Calculated properties

When Ta2NbRu3Ni3Cu3 (P-1) is calculated with HSE12s, the computed electronic band gap is 0.00 eV.
When Ge5SSe2Te2 (Cm) is calculated with HSE12s, the computed electronic band gap is 0.59 eV.
When orthorhombic LaInO3 (Pnma, no. 62) is calculated with HSE06, the computed electronic band gap is 4.34 eV.
We ran r2SCANh+SOC on BaSnS3 (R-3c, no. 167) and found that its computed electronic band gap is 0.83 eV.
We ran HSE06 on BaGa2O4 (C2) and found that its computed electronic band gap is 4.90 eV.
We ran TM on B2 RhAl (Pm-3m, no. 221) and found that its computed electronic band gap is 0.00 eV.
We ran HSE06 on Li2TiF6 (P-31m, no. 162) and found that its computed electronic band gap is 6.88 eV.
When BaTa2As2O11 (R-3m, no. 166) (+1.2% (11-20) biaxial strain) is calculated with evGW@r2SCAN, the computed electronic band gap is 5.57 eV.
We ran r2SCAN+SOC on Li3CeBi2 (P-3m1, no. 164) (-1.5% (10-10) biaxial strain) and found that its computed electronic band gap is 0.00 eV.
We ran optB86b-vdW on PbF4 (I4/mmm, no. 139) (+1.5% (001) biaxial strain) and found that its computed electronic band gap is 1.95 eV.
We ran r2SCAN on In3AlN2As2 (Cm, no. 8) and found that its computed electronic band gap is 0.00 eV.
We ran r2SCAN0+SOC on NaGaS2 (I-42d) and found that its computed electronic band gap is 4.82 eV.
We ran HSE06 on RhSi2 (I4/mcm, no. 140) and found that its computed electronic band gap is 0.00 eV.
When AlB2N3 (Cm, no. 8) (at p = 7.5 GPa) is calculated with HSE06, the computed electronic band gap is 3.94 eV.
We ran HSE06 on beta-PbO2 (+1.5% biaxial strain in (110), no Poisson relaxation) and found that its computed electronic band gap is 0.22 eV. Experiment gives unstrained PbO2 (β, P42/mnm) an optical gap of 1.7 eV.
We ran SOGGA11 on InAl2N3 (P3m1, no. 156) and found that its computed electronic band gap is 1.30 eV.